Computed values

Crystal, Space group, System, Theory, Remark, γ_surf [J/m^2]
Pb2Ru2O7 pyrochlore, -, (110) surface plane, r²SCAN, -, 0.83
gallium vanadate, No. 2, (01-1) surface plane, r²SCAN, -, 0.50
YAlO3, Pnma, (010) surface, r²SCAN, -, 1.68
Mg3Mo4N8, No. 194, (20-23) surface plane, r²SCAN, -, 2.04
zirconium tritelluride, No. 11, (001) surface plane, r2SCAN+D4, -, 0.15
Be2TeSe, No. 26, (110) surface plane, r2SCAN+rVV10, -, 0.54
LiCu3ZnSi2S7, Cc, (001) surface, r²SCAN, may be polar, 0.55
MgZnO2, P4/nmm, (001) surface, r²SCAN, -, 0.85